Relaxed structures from a DFT study of Cl on C's site at the Si core of the basal 90° Shockley partial in SiC (P63mc)

They can include metastable forms and reference structures, such as a clean host or a free molecule. Learned potentials proposed many of the starting structures, and made any amorphous part.

The defect in the dipole's cell (C447ClSi448, charge +3), relaxed in r2SCAN:
896
Lattice="19.5304 -20.1947 -1.4829 17.7455 20.1947 1.5496 0 0 12.3107" pbc="T T T"
C 7.014 -2.98 -0.085
Si 5.339 -2.254 -0.105
C 19.11 -17.968 -0.037
Si 20.911 -17.344 -0.037
C 20.987 -15.451 -0.012
C 15.691 -15.422 -0.017
Si 17.468 -14.798 -0.01
Si 22.78 -14.83 -0.004
C 17.5 -12.907 0.012
C 22.815 -12.923 0.023
Si 15.737 -12.272 0.013
Si 21.041 -12.289 0.021
Si 26.388 -12.327 0.048
C 10.428 -10.414 0.023
C 15.735 -10.396 0.033
C 21.051 -10.391 0.041
Si 13.961 -9.776 0.033
Si 19.268 -9.762 0.041
C 8.648 -7.951 0.005
Si 10.419 -7.355 0.037
C 31.821 -5.324 0.031
Si 6.938 -4.852 -0.033
Si 28.179 -4.599 0.05
C 33.767 -2.817 -0.005
C 28.195 -2.607 0.004
Si 32.035 -2.144 0.01
C 26.398 -10.403 0.055
Si 24.616 -9.758 0.051
C 13.939 -7.9 0.052
C 19.247 -7.864 0.062
C 24.615 -7.831 0.066
C 29.983 -7.843 0.065
Si 15.692 -7.258 0.061
Si 21.013 -7.236 0.069
Si 26.394 -7.195 0.073
C 10.411 -5.508 0.062
C 15.64 -5.376 0.087
C 20.96 -5.341 0.09
C 26.384 -5.251 0.083
Si 12.136 -4.819 0.085
Si 17.383 -4.728 0.093
Si 22.719 -4.701 0.105
C 12.082 -2.934 0.133
C 17.269 -2.835 0.118
C 22.587 -2.803 0.149
Si 15.47 -2.218 0.127
Si 20.754 -2.182 0.131
C 20.56 -0.301 0.145
Si 18.749 0.328 0.133
Si 10.319 -2.408 0.156
Si 26.202 -2.049 0.15
C 15.248 -0.334 0.154
Si 13.42 0.278 0.2
Si 24.024 0.386 0.199
C 25.833 -0.21 0.297
C 9.896 -0.574 0.452
C 8.31 -0.559 1.101
C 29.63 -0.195 1.295
C 4.443 -2.876 1.446
Si 7.892 -2.392 1.441
Si 2.725 -2.213 1.448
C 2.938 -0.318 1.409
Si 4.767 0.292 1.362
Si 31.43 0.399 1.426
C 4.942 2.183 1.428
Si 6.782 2.763 1.438
Si 18.256 -17.328 1.504
C 23.659 -15.472 1.531
C 18.331 -15.44 1.525
Si 14.837 -14.77 1.526
Si 20.115 -14.811 1.531
C 14.857 -12.892 1.548
Si 13.092 -12.266 1.55
Si 7.768 -7.349 1.537
C 7.78 -5.495 1.52
C 31.016 -2.76 1.532
Si 34.701 -2.182 1.529
Si 29.232 -2.047 1.535
C 34.894 -0.29 1.488
Si 36.702 0.337 1.498
C 31.59 2.278 1.495
Si 33.371 2.89 1.51
Si 28.161 3.038 1.526
C 6.821 4.674 1.494
C 28.177 4.875 1.539
Si 29.949 5.46 1.537
C 15.803 12.308 1.53
C 21.101 12.284 1.533
Si 17.592 12.929 1.527
Si 22.874 12.888 1.534
Si 12.256 12.959 1.533
C 17.651 14.824 1.504
C 22.911 14.763 1.51
Si 14.122 15.477 1.505
Si 19.446 15.452 1.499
C 19.564 17.349 1.467
Si 17.828 17.997 1.468
C 20.152 -12.912 1.555
C 25.488 -12.948 1.578
Si 18.384 -12.282 1.555
Si 23.712 -12.301 1.568
C 13.087 -10.404 1.567
C 18.387 -10.394 1.576
C 23.725 -10.39 1.585
Si 11.312 -9.804 1.565
Si 16.611 -9.764 1.576
Si 21.939 -9.758 1.584
Si 27.292 -9.76 1.597
C 11.301 -7.945 1.577
C 16.585 -7.875 1.597
C 21.927 -7.85 1.603
C 27.297 -7.82 1.604
Si 13.051 -7.297 1.593
Si 18.345 -7.244 1.604
Si 23.7 -7.215 1.611
Si 29.083 -7.187 1.596
C 13.016 -5.425 1.62
C 18.289 -5.356 1.627
C 23.664 -5.308 1.63
C 29.099 -5.239 1.577
Si 9.542 -4.917 1.602
Si 14.746 -4.752 1.63
Si 20.041 -4.715 1.636
Si 30.938 -4.668 1.568
Si 25.437 -4.648 1.64
C 10.509 2.083 1.649
C 21.243 2.232 1.646
C 26.427 2.394 1.635
Si 12.301 2.766 1.648
Si 17.691 2.84 1.642
Si 22.976 2.886 1.646
C 12.236 4.67 1.605
C 17.611 4.728 1.612
C 22.918 4.764 1.61
Si 8.628 5.279 1.562
Si 14.019 5.328 1.604
Si 19.373 5.369 1.608
Si 24.658 5.439 1.595
C 8.636 7.215 1.557
C 13.993 7.237 1.579
C 19.338 7.26 1.583
C 24.642 7.303 1.576
C 29.954 7.323 1.558
Si 12.207 7.853 1.571
Si 17.558 7.879 1.579
Si 22.867 7.899 1.579
Si 28.179 7.928 1.561
C 12.211 9.772 1.552
C 17.552 9.771 1.557
C 22.857 9.768 1.562
Si 10.436 10.412 1.551
Si 15.781 10.403 1.551
Si 21.09 10.399 1.555
Si 26.397 10.383 1.565
C 9.558 -3.088 1.667
C 14.646 -2.86 1.663
C 19.919 -2.822 1.664
C 25.351 -2.744 1.672
Si 12.862 -2.261 1.682
Si 18.106 -2.2 1.66
Si 23.467 -2.149 1.678
C 17.91 -0.316 1.673
C 23.211 -0.276 1.721
Si 16.094 0.31 1.685
Si 21.4 0.346 1.685
C 15.933 2.202 1.652
C 12.573 -0.378 1.765
Si 10.702 0.183 1.893
Si 26.618 0.558 1.885
Si 7.496 0.204 2.746
Si 28.834 0.565 2.793
C 5.624 -0.36 2.873
C 19.11 -17.968 3.04
Si 20.911 -17.344 3.04
Si 6.938 -4.852 3.045
C 7.014 -2.98 2.993
Si 5.339 -2.254 2.973
C 32.249 -0.26 2.974
Si 2.086 0.322 2.956
Si 34.056 0.358 3.019
C 7.687 2.104 2.967
C 2.247 2.213 2.98
C 34.212 2.242 3.045
C 29.009 2.401 3.037
Si 4.062 2.824 2.975
Si 30.772 2.955 3.041
Si 5.932 5.327 3.035
C 14.984 14.838 3.046
C 20.294 14.807 3.043
Si 22.077 15.422 3.04
Si 16.794 15.463 3.04
C 16.912 17.362 3.014
C 20.987 -15.45 3.065
C 15.691 -15.422 3.061
Si 17.468 -14.797 3.067
Si 22.78 -14.829 3.073
C 17.5 -12.907 3.09
C 22.815 -12.921 3.1
Si 15.737 -12.272 3.091
Si 21.042 -12.288 3.098
Si 26.389 -12.323 3.124
C 10.428 -10.414 3.101
C 15.735 -10.396 3.11
C 21.052 -10.39 3.118
C 26.399 -10.398 3.131
Si 13.961 -9.776 3.11
Si 19.27 -9.761 3.119
Si 24.617 -9.754 3.128
C 8.648 -7.951 3.083
C 13.939 -7.9 3.129
C 19.249 -7.863 3.139
C 24.616 -7.83 3.144
C 29.977 -7.828 3.131
Si 10.419 -7.355 3.115
Si 15.691 -7.258 3.139
Si 21.016 -7.233 3.145
Si 26.395 -7.187 3.146
C 10.411 -5.508 3.139
C 31.82 -5.319 3.106
Si 28.179 -4.589 3.115
C 33.753 -2.812 3.068
C 28.17 -2.607 3.074
Si 32 -2.143 3.05
Si 9.545 2.688 3.14
C 9.528 4.624 3.119
C 14.933 4.71 3.149
C 25.543 4.835 3.134
C 30.813 4.82 3.07
Si 11.32 5.29 3.134
Si 16.705 5.354 3.145
Si 22.025 5.388 3.145
Si 27.296 5.478 3.088
C 11.311 7.217 3.111
C 16.671 7.252 3.121
C 21.995 7.269 3.121
C 27.294 7.331 3.098
Si 9.531 7.853 3.097
Si 14.886 7.868 3.115
Si 20.218 7.886 3.118
Si 25.518 7.919 3.111
C 9.537 9.783 3.086
C 14.884 9.771 3.093
C 20.208 9.768 3.098
C 25.51 9.775 3.105
Si 13.111 10.407 3.089
Si 18.441 10.403 3.092
Si 23.738 10.389 3.098
C 13.132 12.325 3.072
C 18.461 12.299 3.069
C 23.74 12.26 3.078
Si 14.931 12.938 3.067
Si 20.24 12.918 3.067
C 15.64 -5.376 3.164
C 20.965 -5.338 3.168
C 26.385 -5.255 3.162
Si 12.136 -4.819 3.163
Si 17.383 -4.728 3.17
Si 22.727 -4.694 3.176
C 12.082 -2.935 3.211
C 17.266 -2.836 3.195
C 22.615 -2.799 3.207
Si 10.319 -2.408 3.234
Si 15.469 -2.219 3.204
Si 20.775 -2.183 3.2
Si 26.215 -2.066 3.215
C 15.247 -0.334 3.232
C 20.568 -0.302 3.217
Si 18.754 0.326 3.208
C 13.242 2.17 3.2
C 18.6 2.217 3.184
C 23.863 2.263 3.19
Si 15.013 2.818 3.185
Si 20.346 2.857 3.18
Si 25.561 2.982 3.173
C 20.272 4.74 3.151
Si 13.419 0.278 3.277
Si 24.034 0.38 3.273
C 25.839 -0.216 3.378
C 9.896 -0.574 3.53
C 8.31 -0.559 4.178
C 29.629 -0.186 4.364
Si 4.767 0.292 4.44
C 4.443 -2.876 4.524
Si 7.892 -2.392 4.519
Si 2.725 -2.213 4.526
Si 29.238 -2.038 4.523
C 2.938 -0.318 4.487
Si 31.429 0.403 4.492
C 4.942 2.183 4.506
Si 6.782 2.764 4.515
C 19.566 17.348 4.545
Si 17.832 17.997 4.545
C 18.018 19.892 4.518
Si 18.258 -17.327 4.58
C 23.659 -15.472 4.608
C 18.332 -15.439 4.603
Si 14.838 -14.768 4.603
Si 20.116 -14.811 4.608
C 14.857 -12.891 4.626
C 20.152 -12.912 4.632
Si 13.092 -12.267 4.627
Si 18.384 -12.281 4.632
Si 23.712 -12.3 4.645
C 13.087 -10.405 4.645
Si 11.312 -9.804 4.643
Si 7.768 -7.349 4.615
C 7.78 -5.495 4.598
Si 30.938 -4.667 4.638
C 31.018 -2.756 4.602
Si 34.704 -2.181 4.592
C 34.893 -0.289 4.561
Si 36.702 0.338 4.574
C 31.591 2.28 4.571
Si 33.372 2.891 4.585
Si 28.162 3.04 4.595
C 6.821 4.674 4.572
C 28.177 4.877 4.615
Si 8.627 5.279 4.639
Si 29.949 5.461 4.613
C 8.636 7.215 4.633
C 29.954 7.323 4.635
Si 12.206 7.856 4.648
Si 28.179 7.927 4.639
C 12.208 9.775 4.629
C 17.552 9.771 4.634
C 22.857 9.768 4.639
Si 10.434 10.425 4.622
Si 15.781 10.403 4.628
Si 21.09 10.398 4.633
Si 26.397 10.383 4.643
C 15.805 12.307 4.607
C 21.101 12.284 4.611
Si 17.593 12.929 4.604
Si 22.874 12.888 4.612
Si 12.251 12.965 4.607
C 17.651 14.823 4.582
C 22.911 14.764 4.588
Si 14.116 15.482 4.58
Si 19.446 15.451 4.577
C 25.488 -12.948 4.654
C 18.388 -10.393 4.653
C 23.725 -10.389 4.662
Si 16.611 -9.764 4.654
Si 21.939 -9.758 4.661
Si 27.292 -9.759 4.672
C 11.301 -7.945 4.654
C 16.586 -7.875 4.674
C 21.927 -7.85 4.681
C 27.297 -7.819 4.681
Si 13.051 -7.297 4.67
Si 18.346 -7.244 4.681
Si 23.701 -7.215 4.685
Si 29.083 -7.186 4.664
C 13.016 -5.425 4.698
C 18.29 -5.356 4.704
C 23.664 -5.309 4.708
C 29.099 -5.238 4.658
Si 9.542 -4.917 4.68
Si 14.746 -4.752 4.708
Si 20.042 -4.715 4.709
Si 25.437 -4.648 4.708
C 9.558 -3.088 4.744
C 14.646 -2.86 4.741
C 19.921 -2.822 4.731
Si 18.107 -2.2 4.733
Si 23.469 -2.149 4.745
C 17.91 -0.316 4.747
C 10.509 2.083 4.726
C 15.933 2.202 4.728
C 21.243 2.232 4.724
C 26.428 2.395 4.714
Si 12.301 2.766 4.726
Si 17.691 2.84 4.718
Si 22.976 2.886 4.721
C 12.236 4.671 4.683
C 17.611 4.727 4.689
C 22.918 4.764 4.688
Si 14.019 5.328 4.682
Si 19.373 5.369 4.684
Si 24.659 5.438 4.673
C 13.992 7.238 4.657
C 19.338 7.259 4.66
C 24.642 7.302 4.655
Si 17.558 7.879 4.656
Si 22.867 7.899 4.656
C 25.353 -2.744 4.755
Si 12.862 -2.261 4.76
C 12.573 -0.378 4.843
C 23.211 -0.276 4.797
Si 16.094 0.31 4.76
Si 21.4 0.346 4.758
Si 10.702 0.183 4.97
Si 26.61 0.558 4.955
Si 7.496 0.204 5.824
Si 28.826 0.591 5.841
C 5.624 -0.36 5.951
C 32.256 -0.255 6.047
Si 2.085 0.322 6.034
C 7.687 2.104 6.045
C 19.11 -17.967 6.118
Si 20.911 -17.344 6.118
C 20.987 -15.45 6.143
C 15.693 -15.419 6.138
Si 17.47 -14.795 6.145
Si 6.938 -4.852 6.122
C 7.014 -2.98 6.071
C 33.772 -2.816 6.139
Si 5.339 -2.254 6.051
Si 32.046 -2.139 6.091
Si 34.064 0.361 6.093
C 2.246 2.214 6.057
C 34.214 2.245 6.122
C 29.011 2.412 6.11
Si 4.062 2.825 6.052
Si 30.776 2.961 6.114
C 30.814 4.823 6.147
Si 5.932 5.327 6.111
C 13.132 12.325 6.146
C 18.46 12.299 6.147
Si 14.931 12.938 6.142
Si 20.24 12.918 6.145
C 14.984 14.838 6.12
C 20.294 14.807 6.121
Si 22.077 15.422 6.118
Si 16.795 15.463 6.116
C 16.913 17.362 6.088
Si 22.78 -14.83 6.15
C 17.5 -12.905 6.167
C 22.815 -12.922 6.177
Si 15.737 -12.272 6.168
Si 21.042 -12.288 6.175
Si 26.388 -12.327 6.2
C 10.428 -10.415 6.179
C 15.735 -10.396 6.188
C 21.051 -10.391 6.195
C 26.398 -10.402 6.206
Si 13.961 -9.777 6.188
Si 19.269 -9.761 6.196
Si 24.616 -9.758 6.204
C 8.648 -7.951 6.16
C 13.939 -7.9 6.207
C 19.247 -7.864 6.216
C 24.615 -7.831 6.222
C 29.983 -7.84 6.197
Si 10.419 -7.355 6.193
Si 15.692 -7.258 6.216
Si 21.013 -7.235 6.221
Si 26.395 -7.193 6.22
C 10.411 -5.508 6.217
C 15.64 -5.375 6.242
C 20.962 -5.34 6.245
C 31.82 -5.322 6.18
C 26.385 -5.248 6.242
Si 12.136 -4.819 6.241
Si 17.383 -4.728 6.247
Si 22.721 -4.7 6.247
Si 28.181 -4.596 6.183
C 28.192 -2.604 6.151
Si 9.545 2.688 6.217
C 9.528 4.624 6.196
C 14.933 4.71 6.227
C 20.271 4.741 6.228
C 25.544 4.832 6.214
Si 11.32 5.29 6.211
Si 16.705 5.354 6.222
Si 22.023 5.39 6.22
Si 27.298 5.473 6.167
C 11.311 7.217 6.189
C 16.671 7.252 6.198
C 21.994 7.271 6.198
C 27.294 7.327 6.177
Si 9.531 7.853 6.172
Si 14.886 7.868 6.192
Si 20.218 7.887 6.196
Si 25.518 7.918 6.189
C 9.537 9.783 6.16
C 14.884 9.771 6.171
C 20.208 9.768 6.175
C 25.511 9.774 6.183
Si 13.111 10.407 6.164
Si 18.441 10.403 6.169
Si 23.738 10.389 6.175
C 23.74 12.259 6.156
C 12.082 -2.935 6.289
C 17.269 -2.835 6.271
C 22.594 -2.803 6.268
Si 10.319 -2.408 6.312
Si 15.471 -2.218 6.281
Si 20.758 -2.182 6.269
Si 26.202 -2.051 6.285
C 15.248 -0.334 6.309
C 20.56 -0.301 6.29
Si 18.749 0.328 6.283
Si 24.021 0.385 6.345
C 13.242 2.17 6.277
C 18.597 2.218 6.261
C 23.861 2.266 6.27
Si 15.013 2.818 6.262
Si 20.343 2.859 6.255
Si 25.563 2.98 6.25
Si 13.42 0.278 6.354
C 25.83 -0.215 6.456
C 9.896 -0.574 6.608
Si 29.471 -1.941 7.308
C 8.31 -0.559 7.256
C 29.65 -0.145 7.423
Si 4.767 0.292 7.518
C 4.443 -2.876 7.602
Si 7.892 -2.392 7.597
Si 2.724 -2.213 7.604
C 2.937 -0.318 7.564
C 34.891 -0.288 7.64
Si 31.46 0.429 7.571
C 4.942 2.183 7.583
C 31.598 2.292 7.648
Si 6.781 2.764 7.593
C 6.821 4.674 7.649
C 19.564 17.349 7.623
Si 17.829 17.997 7.622
C 18.015 19.893 7.596
Si 18.259 -17.326 7.659
C 23.659 -15.472 7.685
C 18.332 -15.439 7.68
Si 14.837 -14.771 7.681
Si 20.116 -14.811 7.686
C 14.856 -12.893 7.704
C 20.152 -12.912 7.71
C 25.488 -12.949 7.732
Si 13.092 -12.267 7.705
Si 18.384 -12.281 7.71
Si 23.711 -12.304 7.721
C 13.087 -10.405 7.723
C 18.388 -10.393 7.731
C 23.723 -10.393 7.738
Si 11.312 -9.803 7.72
Si 16.611 -9.764 7.731
Si 21.937 -9.761 7.738
Si 27.29 -9.776 7.747
C 11.301 -7.945 7.732
Si 7.768 -7.349 7.693
Si 13.051 -7.297 7.748
Si 29.094 -7.248 7.73
C 7.78 -5.495 7.676
C 29.106 -5.267 7.723
Si 30.955 -4.685 7.715
C 31.06 -2.769 7.666
Si 34.7 -2.18 7.677
Si 36.702 0.338 7.652
Si 33.379 2.897 7.663
Si 28.168 3.027 7.677
C 28.179 4.865 7.696
Si 8.628 5.279 7.716
Si 24.657 5.439 7.749
Si 29.95 5.458 7.692
C 8.636 7.215 7.71
C 13.993 7.237 7.734
C 19.338 7.26 7.738
C 24.641 7.303 7.732
C 29.953 7.32 7.713
Si 12.207 7.853 7.725
Si 17.558 7.879 7.734
Si 22.866 7.899 7.733
Si 28.179 7.927 7.717
C 12.21 9.773 7.706
C 17.552 9.771 7.712
C 22.857 9.768 7.717
Si 10.436 10.413 7.694
Si 15.781 10.403 7.706
Si 21.09 10.399 7.711
Si 26.397 10.383 7.72
C 15.803 12.309 7.685
C 21.101 12.284 7.688
Si 17.592 12.929 7.682
Si 22.874 12.888 7.69
Si 12.256 12.959 7.68
C 17.651 14.824 7.659
C 22.911 14.763 7.666
Si 14.122 15.477 7.655
Si 19.446 15.452 7.655
C 16.585 -7.875 7.752
C 21.923 -7.853 7.758
C 27.295 -7.835 7.756
Si 18.345 -7.244 7.758
Si 23.693 -7.223 7.76
C 13.017 -5.425 7.775
C 18.289 -5.356 7.782
C 23.658 -5.314 7.787
Si 9.542 -4.917 7.757
Si 14.747 -4.752 7.785
Si 20.04 -4.715 7.787
Si 25.423 -4.668 7.779
C 9.558 -3.088 7.822
C 14.647 -2.86 7.818
C 19.92 -2.82 7.81
C 25.305 -2.753 7.813
Si 12.862 -2.261 7.838
Si 18.106 -2.199 7.811
Si 23.388 -2.143 7.804
C 17.91 -0.315 7.825
Si 16.093 0.31 7.838
Si 21.38 0.352 7.832
C 10.509 2.083 7.804
C 15.932 2.203 7.806
C 21.237 2.236 7.8
C 26.432 2.382 7.794
Si 12.301 2.766 7.803
Si 17.69 2.841 7.795
Si 22.967 2.896 7.794
C 12.236 4.67 7.76
C 17.611 4.728 7.767
C 22.915 4.769 7.763
Si 14.019 5.328 7.759
Si 19.373 5.37 7.762
C 12.573 -0.378 7.92
C 23.188 -0.269 7.87
Si 10.702 0.183 8.048
Si 26.601 0.548 8.027
Si 7.496 0.204 8.902
C 5.624 -0.36 9.029
Si 28.838 0.544 8.97
C 7.014 -2.98 9.149
Si 5.339 -2.254 9.128
C 32.247 -0.25 9.129
Si 2.085 0.322 9.111
C 7.687 2.104 9.123
C 2.246 2.214 9.135
Si 4.062 2.824 9.13
C 19.11 -17.968 9.196
Si 20.911 -17.344 9.196
C 20.987 -15.45 9.221
C 15.693 -15.421 9.217
Si 17.469 -14.796 9.223
Si 22.78 -14.83 9.228
C 17.5 -12.906 9.245
Si 15.737 -12.273 9.246
C 8.648 -7.951 9.238
Si 6.938 -4.852 9.2
C 33.752 -2.81 9.223
Cl 28.152 -2.552 9.23
Si 32.017 -2.126 9.206
Si 34.064 0.362 9.175
C 34.213 2.245 9.201
C 29.016 2.378 9.194
Si 30.778 2.953 9.198
C 30.812 4.816 9.226
Si 5.932 5.326 9.189
Si 27.297 5.474 9.244
Si 9.532 7.849 9.25
C 9.539 9.78 9.238
C 14.884 9.771 9.249
Si 13.111 10.405 9.242
Si 18.441 10.403 9.247
C 13.131 12.326 9.225
C 18.46 12.299 9.225
C 23.74 12.259 9.234
Si 14.931 12.938 9.221
Si 20.239 12.918 9.223
C 14.984 14.84 9.2
C 20.294 14.807 9.199
Si 22.077 15.422 9.195
Si 16.795 15.464 9.194
C 16.909 17.363 9.168
C 22.815 -12.923 9.255
Si 21.042 -12.289 9.254
Si 26.388 -12.33 9.279
C 10.428 -10.415 9.256
C 15.735 -10.396 9.266
C 21.051 -10.392 9.273
C 26.397 -10.404 9.286
Si 13.961 -9.777 9.266
Si 19.268 -9.762 9.274
Si 24.61 -9.771 9.283
C 13.939 -7.9 9.284
C 19.247 -7.864 9.294
C 24.6 -7.845 9.3
C 29.98 -7.845 9.286
Si 10.419 -7.355 9.27
Si 15.692 -7.258 9.294
Si 26.375 -7.253 9.302
Si 21.012 -7.236 9.301
C 10.412 -5.508 9.295
C 15.64 -5.375 9.319
C 20.96 -5.34 9.323
C 26.364 -5.286 9.319
C 31.822 -5.317 9.26
Si 28.181 -4.998 9.281
Si 12.136 -4.819 9.318
Si 17.383 -4.728 9.325
Si 22.718 -4.701 9.331
C 17.269 -2.835 9.35
C 18.596 2.218 9.339
C 23.848 2.284 9.343
Si 9.545 2.687 9.295
Si 15.013 2.817 9.34
Si 20.341 2.861 9.335
Si 25.56 2.982 9.329
C 9.528 4.624 9.274
C 14.934 4.709 9.305
C 20.271 4.742 9.306
C 25.542 4.833 9.288
Si 11.32 5.289 9.289
Si 16.706 5.354 9.301
Si 22.022 5.391 9.3
C 11.312 7.216 9.266
C 16.671 7.252 9.276
C 21.994 7.271 9.276
C 27.294 7.327 9.254
Si 14.886 7.868 9.27
Si 20.217 7.887 9.274
Si 25.518 7.918 9.266
C 20.208 9.769 9.253
C 25.511 9.774 9.26
Si 23.738 10.389 9.253
C 12.082 -2.934 9.366
C 22.594 -2.798 9.363
Si 10.319 -2.408 9.389
Si 15.471 -2.218 9.359
Si 20.751 -2.18 9.355
Si 25.71 -1.963 9.396
C 15.248 -0.333 9.387
C 20.559 -0.298 9.373
Si 13.42 0.278 9.432
Si 18.747 0.329 9.364
Si 23.965 0.421 9.424
C 13.242 2.17 9.355
C 25.775 -0.173 9.532
C 9.896 -0.574 9.685
C 8.31 -0.559 10.334
C 2.937 -0.318 10.642
C 29.658 -0.177 10.562
Si 4.767 0.292 10.595
Si 18.258 -17.327 10.738
C 4.443 -2.876 10.679
Si 7.892 -2.392 10.674
Si 2.724 -2.213 10.682
C 34.891 -0.288 10.719
Si 36.702 0.338 10.73
Si 31.458 0.415 10.668
C 4.942 2.183 10.661
C 31.596 2.284 10.732
Si 6.781 2.763 10.67
Si 33.377 2.894 10.744
C 6.821 4.674 10.727
C 17.651 14.824 10.737
C 22.911 14.763 10.743
Si 14.124 15.483 10.735
Si 19.446 15.452 10.732
C 19.564 17.349 10.7
Si 17.829 17.998 10.701
C 18.015 19.893 10.673
C 23.659 -15.472 10.764
C 18.332 -15.439 10.758
Si 14.837 -14.77 10.76
Si 20.115 -14.811 10.764
C 14.857 -12.892 10.781
C 20.152 -12.912 10.788
C 25.488 -12.949 10.811
Si 13.092 -12.267 10.783
Si 18.384 -12.282 10.788
Si 23.711 -12.304 10.802
C 13.087 -10.405 10.8
C 18.387 -10.394 10.809
C 23.723 -10.393 10.819
Si 11.312 -9.803 10.798
Si 16.611 -9.764 10.809
Si 21.936 -9.762 10.818
Si 27.29 -9.777 10.832
C 11.301 -7.945 10.809
C 16.585 -7.875 10.83
C 21.922 -7.853 10.837
C 27.295 -7.836 10.839
Si 7.768 -7.349 10.77
Si 13.051 -7.297 10.825
Si 29.094 -7.251 10.842
Si 18.345 -7.244 10.837
Si 23.692 -7.224 10.846
C 7.781 -5.495 10.753
C 29.109 -5.275 10.829
Si 9.543 -4.917 10.835
Si 30.956 -4.688 10.802
C 31.052 -2.773 10.774
Si 34.698 -2.18 10.757
Si 28.164 3.031 10.753
C 12.236 4.67 10.838
C 17.611 4.728 10.845
C 22.915 4.769 10.844
C 28.179 4.869 10.769
Si 8.628 5.278 10.795
Si 14.019 5.327 10.837
Si 19.373 5.37 10.841
Si 24.658 5.439 10.828
Si 29.95 5.458 10.77
C 8.637 7.214 10.789
C 13.993 7.237 10.812
C 19.338 7.26 10.816
C 24.642 7.303 10.809
C 29.953 7.321 10.79
Si 12.207 7.852 10.803
Si 17.558 7.879 10.812
Si 22.866 7.899 10.812
Si 28.179 7.927 10.794
C 12.211 9.771 10.784
C 17.552 9.771 10.79
C 22.857 9.768 10.795
Si 10.437 10.407 10.778
Si 15.781 10.403 10.784
Si 21.09 10.399 10.788
Si 26.397 10.383 10.798
C 15.803 12.308 10.763
C 21.101 12.284 10.766
Si 17.593 12.929 10.76
Si 22.874 12.888 10.767
Si 12.256 12.956 10.762
C 13.017 -5.425 10.853
C 18.289 -5.356 10.86
C 23.655 -5.316 10.863
Si 14.747 -4.752 10.863
Si 20.04 -4.715 10.868
Si 25.419 -4.671 10.883
C 9.558 -3.088 10.899
C 14.647 -2.86 10.896
C 19.92 -2.82 10.894
C 25.287 -2.76 10.946
Si 12.862 -2.261 10.915
Si 18.105 -2.199 10.892
Si 23.38 -2.143 10.934
C 17.909 -0.315 10.905
Si 16.093 0.31 10.917
Si 21.381 0.353 10.921
C 10.509 2.083 10.882
C 15.932 2.203 10.884
C 21.237 2.237 10.88
C 26.426 2.393 10.866
Si 12.301 2.765 10.881
Si 17.69 2.841 10.875
Si 22.967 2.896 10.883
Si 29.433 -1.948 11.024
C 12.573 -0.378 10.998
C 23.19 -0.268 10.958
Si 10.702 0.183 11.126
Si 26.609 0.563 11.122
Si 7.496 0.204 11.979
C 5.624 -0.36 12.106
Si 28.831 0.585 12.054
C 32.26 -0.261 12.215
Si 2.085 0.322 12.189
C 7.687 2.104 12.2
C 2.246 2.213 12.213
Si 4.062 2.824 12.208
C 16.909 17.363 12.245
Si 34.065 0.359 12.257
C 34.214 2.243 12.28
C 29.008 2.409 12.274
Si 30.776 2.958 12.279
C 30.813 4.82 12.303
Si 5.932 5.325 12.268
Si 27.298 5.474 12.321
C 11.312 7.216 12.344
C 27.294 7.328 12.33
Si 9.532 7.849 12.329
Si 14.886 7.868 12.348
Si 25.518 7.918 12.344
C 9.539 9.78 12.319
C 14.884 9.771 12.326
C 20.208 9.769 12.331
C 25.511 9.774 12.338
Si 13.111 10.405 12.321
Si 18.441 10.403 12.325
Si 23.738 10.389 12.331
C 13.131 12.325 12.304
C 18.46 12.299 12.302
C 23.74 12.26 12.311
Si 14.931 12.938 12.298
Si 20.239 12.918 12.3
C 14.984 14.84 12.277
C 20.294 14.807 12.276
Si 22.077 15.422 12.273
Si 16.795 15.464 12.273
C 13.242 2.17 12.433
C 18.597 2.218 12.418
C 23.86 2.266 12.421
Si 9.545 2.687 12.373
Si 15.013 2.817 12.418
Si 20.343 2.86 12.416
Si 25.56 2.983 12.408
C 9.528 4.624 12.352
C 14.933 4.709 12.383
C 20.271 4.741 12.385
C 25.543 4.835 12.366
Si 11.32 5.289 12.367
Si 16.706 5.354 12.379
Si 22.023 5.39 12.38
C 16.671 7.252 12.354
C 21.994 7.271 12.355
Si 20.218 7.887 12.352
C 18.015 19.892 13.751
